Formula & Space group & System & Functional & Remark & Result \\
\hline
H$_{3}$PO$_{4}$ pathway for Si–O cleavage of the SiO_xN_y model cluster Si(NH$_{2}$)(OH)$_{2}$-OSiH$_{3}$ in water & - & 3 additional explicit water molecules, 1 M etchant, associative mechanism & PBE0-D3(BJ)/SMD//B3LYP-D4 & this method missed its lab check; no saddle was found, so a constrained structure stands in for it & activation free energy from the separated reactants to the first transition state (Si–O bond formation) at 25 °C 2.0 kJ mol⁻¹ \\
bare Rh(111) surface & - & surface Rh atom (bonded to 9 Rh, and to O of the adsorbate; 0.1 Å above the adsorbate-free surface's top heavy atom) beside intact adsorbed MeOH, adsorption density 1.01 nm⁻² & r²SCAN+rVV10 & - & shortest Rh–Rh bond length 2.69 Å; largest bond length d(Rh–Rh) 2.71 Å; bond length between surface Rh and adsorbate O 2.21 Å \\
Si$_{3}$N$_{4}$ layer on the (001) surface of silicon & - & N atom (bonded to 3 Si at 1.74 to 1.76 Å; 5.9 Å from the defect's centre; 0.8 Å into the amorphous Si3N4 from the interface) at a Si vacancy with added 2 H (charge -1; spin moment 1 μB; 4.3 Å into the Si from the interface) in a stack & HSE06 ΔSCF & atoms' shifts narrowly missed their lab check; one small model of the interface; the mean of any spin-split line & N 1s chemical shift from the average binding energy in the bulk-like region of the amorphous Si$_{3}$N$_{4}$ in the absence of the defect -0.49 eV \\
WF6 adsorbed on hydroxylated monoclinic HfO2(001), with 7.6 bridging OH per nm² & - & coverage 0.95 per nm², intact & r²SCAN+rVV10 & - & Q$_{Bader}$(adsorbate), net -0.37 e; adsorbate-induced shift of the vacuum level 1.01 eV \\
NH$_{2}$* + O* → NH* + OH* on CoSi$_{2}$(110) (Co/Si termination) & - & - & r²SCAN+rVV10//rev-vdW-DF2 & not checked against measurements & energy of reaction with all species adsorbed separately 0.70 eV \\
amorphous SiO$_{2}$ with 4.1×10¹⁴ OH/cm² & - & reaction [C2H3O2]* + AlMe2(OiPr) → Me* + [C2H3O2]AlMe(OiPr) (AlMe2(OiPr) = isopropoxodimethylaluminium) at a full inhibitor layer of acetic acid (bound by AcOH + OH* → C2H3O2* + H2O; 3.4 per nm²), less one molecule per cell,, 1.45 nm² periodic slab model & rev-vdW-DF2//r²SCAN+rVV10 & not checked against measurements; one patch of a glass that a learned potential made; the slab has a lower form & ΔE, separated reactants → adsorbed products -1.84 eV; E(separated products) − E(separated reactants) -1.07 eV \\
gaseous MoCl5(C2H4) & - & - & PBE0-D3(BJ) & - & magnitude of the dipole moment 3.03 D; HOMO level -7.59 eV; calculated HOMO-LUMO energy gap 2.55 eV; zero-point vibrational energy (ZPVE) 160.3 kJ mol⁻¹; standard molar entropy S°_m(298 K) 467 J/(mol K); harmonic frequency of the strongest IR band 378 cm⁻¹ \\
amorphous In-Ga-Zn oxide (In:Ga:Zn = 2:1:1) & - & O atom (bonded to 3 In and 1 Ga; 2.49 Å from the defect) at interstitial H (charge +1; as a hydroxyl; nearest metals In at 2.4 Å, In at 2.5 Å, Ga at 2.6 Å, In at 2.8 Å and In at 3.0 Å) & LAK on r²SCAN geometries & such values missed their lab check; a learned potential made the glass & electric quadrupole coupling constant C_Q of the O-17 nucleus -3.28 MHz \\
wurtzite BeO & P63mc & vacancy of Be next to a vacancy of O, charge -2, atom: Be with 3 O at 1.69 to 1.71 Å, 1.5 Å from the defect & PBEsol ΔSCF on r²SCAN geometries & such values missed their lab check, which had only other elements & Be 1s XPS chemical shift relative to the defect-free host -1.88 eV \\
carbon & #227 & substitutional Ag dopant (Ag$_{C}$), neutral defect with 3 unpaired electrons & DFT-r2SCAN & - & off-centre shift of silver relative to the lattice site 0.00 Å \\
cobalt & #225 & interstitial H (H$_{i}$), FM order, P_H$_{2}$ = 1 bar, formation of compound phases not considered & PBEsol on rescaled RPBE geometries & - & log10 of the hydrogen solubility (atoms per host atom) at 400 °C -2.5; log10 of the hydrogen solubility (atoms per host atom) at 800 °C -2.8 \\
*Ru(C$_{2}$H$_{4}$) → *Ru + *C$_{2}$H$_{4}$ on Ru(0001) & - & - & r²SCAN+rVV10//rev-vdW-DF2 & the same calculation in rev-vdW-DF2 missed its lab check & forward activation barrier from the adsorbed reactant 0.59 eV \\